Simulation summary

PBE0-D3(BJ)//ωB97X-D3(BJ) predicts that the gas-phase dissociation V(O)Me2 → V(O)Me + CH3 (remark: not checked against measurements) has a bond dissociation energy (BDE) at 0 K of 2.43 eV.
harmonic transition-state theory on optB88-vdW//rev-vdW-DF2 predicts that H2(a) → 2 H(a) on IrSi(011) (Si termination, b < a < c) (remark: the same calculation in rev-vdW-DF2 missed its lab check on barriers; the saddle is mainly another motion than the bond's breaking) has a 200 °C forward rate constant, log10(k/s⁻¹) of 6.4, a 300 °C forward rate constant, log10(k/s⁻¹) of 7.1, a 400 °C forward rate constant, log10(k/s⁻¹) of 7.7, a log10 of the site-normalized backward rate constant in s⁻¹ at unit coverages, 300 °C of 5.7 and a log10 of the reactive sticking coefficient at 300 °C of -4.5.
harmonic transition-state theory on r2SCAN+rVV10//rev-vdW-DF2 gives the Rh(CH2CHCH2)(CO)2* + O* → Rh(CH2CHCH)(CO)2* + OH* step on the (211) surface of Rh (remark: the same calculation in rev-vdW-DF2 missed its lab check on barriers; the slab's lower magnetic state isn't used) a log10 of the site-normalized forward rate constant in s⁻¹ at unit coverages, 200 °C of -2.0, a log10 of the site-normalized forward rate constant in s⁻¹ at unit coverages, 300 °C of 0.7, a log10 of the site-normalized forward rate constant in s⁻¹ at unit coverages, 400 °C of 2.6 and a log10 of the site-normalized backward rate constant in s⁻¹ at unit coverages, 300 °C of -1.4.
PW6B95-D3(BJ)//ωB97X-D3(BJ) predicts that gaseous Co(NH2NH)Cp has an energy of the quartet relative to the doublet of 22.4 kJ/mol.